When ordered Mg0.5Hg0.5S (Cm) is calculated with mTASK, the electron band mass is 0.22 m_0. When neutral interstitial magnesium in HgMgS3Zn (P3m1) (48-atom supercell, elemental reference states) is calculated with HSE06 (remark: doubtful: it includes the strain energy of another functional's geometry), the defect formation enthalpy ΔHf is 0.6 eV. When the (010) surface of Cs2CaCd2S4 (C2/m) (4.2 Å film) is calculated with PBEsol, the ionization potential is 4.4 eV. We ran r2SCAN on a neutral strontium-on-calcium antisite (site 3 of 3) in ordered Sr0.25Ca0.75Ag (Pmm2) (32-atom supercell) and found that its mean outward displacement of first-shell atoms from the defect site is 0.048 Å and its maximum displacement of a host atom from its unrelaxed position is 0.056 Å.